DFT results

[SevenNet-l3i5 (machine-learned potential)] trigonal TiWP₂ (P3̄m1, No. 164): elastic tensor component C44 = 145.1 GPa, polycrystalline Poisson's ratio ν (Hill average) = 0.292, speed of sound (longitudinal, polycrystalline) = 5.724 km s⁻¹, transverse acoustic velocity v_T in polycrystalline form = 3.102 km s⁻¹, Debye characteristic temperature from elastic data = 421.3 K
[r2SCAN+D3(BJ)] Pt2PdGe (C2/m): density of states N(E) averaged over approximately E_F ± 0.4 eV = 0.285 states/eV per atom
[r2SCAN meta-GGA] cadmoselite (CdSe), Fe_Cd defect, on 1 of 18 sublattice sites: unit cell dimension a = 4.321 angstrom, c = 7.054 angstrom, average of the 4 shortest interatomic distances from the doping site = 2.477 angstrom, lattice volume change on a per-atom basis = -1.191 %
[MS2] CsBr2 (I4/mmm), (100) surface, 12.2 Å film: calculated E_gap = 1.94 eV
[r2SCAN meta-GGA] orthorhombic Ga₃NAs₂ (C222₁, No. 20): unit cell dimension a = 5.309 angstrom, lattice parameter b = 15.54 angstrom, c = 5.278 angstrom
[DFT (PBEsol)] (1 1 0)-oriented tetragonal Ir₄CoAl₅ surface (P4/mmm, No. 123), 6.3 Å thin film: average distance from each atom to its closest neighbor = 2.519 angstrom, height difference between the highest and lowest nuclei in the film = 4.415 angstrom, separation of the closest pair of atoms = 2.387 angstrom
[DFT (PBEsol)] Ti₄SiBi₂, (101)-oriented film, ~9 Å thick, indexed on the ordered crystal's axes, outermost Ti replaced by Zr: work function Φ = 3.57 eV
[r2SCANh] triclinic Cu₂As₂ClF₉ (P1, No. 1), long dopant–dopant distance (remark: not the ground state): calculated energy separation between the highest filled and lowest empty states = 2.914 eV, total magnetization of the cell = 4 μB, largest atomic spin magnetic moment = 0.818 μB
[DFT (PBEsol)] Ti2Co6B (Fm-3m): cell volume per atom = 10.5 Å3/atom
[GAM] RhAlCl₆, Pt_Rh defect in a sheet, on 1 of 4 sublattice sites (remark: doubtful: it includes the strain energy of another functional's geometry): substitution energy E_sub = 1.09 eV
[r2SCAN meta-GGA] hexagonal Ba₃SnN (P6₃/mmc, No. 194), Va_Sn⁰ defect, supercell of 30 atoms: average displacement of first-nearest-neighbor atoms away from the defect site = 0.127 angstrom, maximum host-atom displacement Δr_max = 0.165 angstrom
[rVV10] MoO₃-II (P2₁/m, No. 11), Lu_Mo defect, on 1 of 8 sublattice sites: total magnetization of the cell = 3 μB, largest atomic spin magnetic moment = 1.350 μB